crystal & symmetry & case & theory & remark & result \\
\hline
tetragonal BeHgS2 & No. 122 & point defect S_i & r2SCAN with HSE06 band edges & - & zero phonon line (electron capture at charge +1) 1.55 eV; relaxation energy (electron capture at charge +1) 0.40 eV; mean phonon energy (electron capture at charge +1) 48 meV; lower bound on the Huang Rhys factor (electron capture at charge +1) 8.3; classical barrier to nonradiative capture (electron capture at charge +1) 0.82 eV; emission peak if radiative (electron capture at charge +1) 1.15 eV \\
zircon-type VYO4 & - & point defect Cl_O & r2SCAN with HSE06 band edges & further charges may be stable & zero phonon line (hole capture at charge 0) 3.25 eV; relaxation energy (hole capture at charge 0) 0.95 eV; mean phonon energy (hole capture at charge 0) 77 meV; lower bound on the Huang Rhys factor (hole capture at charge 0) 12.4; classical barrier to nonradiative capture (hole capture at charge 0) 1.38 eV; emission peak if radiative (hole capture at charge 0) 2.29 eV \\
R-Nb2O5 & - & point defect Mo_Nb & r2SCAN with HSE06 band edges & further charges may be stable & zero phonon line (hole capture at charge 0) 2.80 eV; relaxation energy (hole capture at charge 0) 0.84 eV; mean phonon energy (hole capture at charge 0) 86 meV; lower bound on the Huang Rhys factor (hole capture at charge 0) 9.7; classical barrier to nonradiative capture (hole capture at charge 0) 1.16 eV; emission peak if radiative (hole capture at charge 0) 1.97 eV \\
rutile MgF2 & No. 136 & point defect Vac_F & r2SCAN with HSE06 band edges & - & zero phonon line (hole capture at charge 0) 6.96 eV; relaxation energy (hole capture at charge 0) 2.10 eV; mean phonon energy (hole capture at charge 0) 52 meV; lower bound on the Huang Rhys factor (hole capture at charge 0) 40.8; classical barrier to nonradiative capture (hole capture at charge 0) 2.81 eV; emission peak if radiative (hole capture at charge 0) 4.86 eV \\
monoclinic SnGa4S7 & No. 7 & point defect F_S, position 2a, x/a = 0.36, y/b = 0.42, z/c = 0.69 & r2SCAN with HSE06 band edges & further charges may be stable & zero phonon line (hole capture at charge -1) 1.80 eV; relaxation energy (hole capture at charge -1) 1.49 eV \\
orthorhombic MgSi2B12 & No. 62 & point defect Ga_Si, crystallographic site 4c, frac. coords. [0.08, 0.25, 0.87] & r2SCAN with HSE06 band edges & - & zero phonon line (electron capture at charge 0) 1.47 eV; relaxation energy (electron capture at charge 0) 0.33 eV; mean phonon energy (electron capture at charge 0) 69 meV; lower bound on the Huang Rhys factor (electron capture at charge 0) 4.7; classical barrier to nonradiative capture (electron capture at charge 0) 0.99 eV; emission peak if radiative (electron capture at charge 0) 1.14 eV \\
trigonal ScY2N3 & No. 164 & point defect N_i & r2SCAN with HSE06 band edges & - & zero phonon line (electron capture at charge +2) 0.60 eV; relaxation energy (electron capture at charge +2) 0.38 eV \\
rhombohedral NbLi7O6 & No. 146 & point defect H_i & r2SCAN with HSE06 band edges & further charges may be stable; The perfect crystal gains by a distortion that a defect or a carrier set off in another calculation, so it is probably unstable at 0 K, and these numbers are for the undistorted form & zero phonon line (hole capture at charge -1) 4.23 eV; relaxation energy (hole capture at charge -1) 2.83 eV; emission peak if radiative (hole capture at charge -1) 1.39 eV; emission width at 300 K (hole capture at charge -1) 0.99 eV \\
2H-ScCuO2 & - & point defect Cl_O & r2SCAN with HSE06 band edges & further charges may be stable & zero phonon line (hole capture at charge -1) 2.60 eV; relaxation energy (hole capture at charge -1) 0.83 eV; mean phonon energy (hole capture at charge -1) 47 meV; classical barrier to nonradiative capture (hole capture at charge -1) 0.94 eV; emission peak if radiative (hole capture at charge -1) 1.77 eV; emission width at 300 K (hole capture at charge -1) 0.55 eV \\
rhombohedral ordered Ga0.5Al0.5Sb & No. 160 & point defect O_Sb, position 3a, x/a = 0, y/b = 0, z/c = 0.12 & r2SCAN+rVV10 with HSE06 band edges & further charges may be stable & zero phonon line (hole capture at charge 0) 0.56 eV; relaxation energy (hole capture at charge 0) 0.35 eV; mean phonon energy (hole capture at charge 0) 14 meV; lower bound on the Huang Rhys factor (hole capture at charge 0) 24.1; classical barrier to nonradiative capture (hole capture at charge 0) 0.03 eV \\
rhombohedral SnZnF6 & No. 148 & point defect Li_Zn & r2SCAN with HSE06 band edges & further charges may be stable & zero phonon line (electron capture at charge 0) 4.37 eV; relaxation energy (electron capture at charge 0) 2.12 eV; mean phonon energy (electron capture at charge 0) 41 meV; lower bound on the Huang Rhys factor (electron capture at charge 0) 52.2; classical barrier to nonradiative capture (electron capture at charge 0) 0.60 eV; emission peak if radiative (electron capture at charge 0) 2.25 eV \\
monoclinic Sc2SrF8 & No. 12 & point defect Hf_Sc & r2SCAN with HSE06 band edges & further charges may be stable; Its formation energy is below zero at every Fermi level, so either the crystal takes up this defect in bulk, or a competing phase that would limit it isn't listed & zero phonon line (hole capture at charge 0) 6.48 eV; relaxation energy (hole capture at charge 0) 1.44 eV; mean phonon energy (hole capture at charge 0) 55 meV; lower bound on the Huang Rhys factor (hole capture at charge 0) 26.2; classical barrier to nonradiative capture (hole capture at charge 0) 4.42 eV; emission peak if radiative (hole capture at charge 0) 5.05 eV \\